When intact adsorbed BCl3 on α-cristobalite SiO2(101) slab with single (Q3) silanols at a coverage of 4.9 nm⁻² (0.61 nm⁻² coverage) is calculated with r2SCAN on r2SCAN+rVV10 geometries, the adsorption-induced vacuum level shift ΔE_vac (relative to the surface without adsorbate) is 0.54 eV.